Simulation summary

| Compound | Space group | System | Theory | Remark | Net moment [μB per atom] |
|---|---|---|---|---|---|
| MnAl (manganese aluminum) | P4/mmm | ε_[001] = -0.75%, uniaxial | PBEsol+SOC | - | 1.13 |
| Cs2MoI3Br3 | P-3m1 | under biaxial strain of +2% in the (0001) plane | rMGGAC | doubtful | 0.00 |
| CaSb2RuO6 | R3 | - | DFT-PBEsol | - | 0.20 |
| V2Co3Pt | C2 | - | DFT-r2SCAN | doubtful | 0.53 |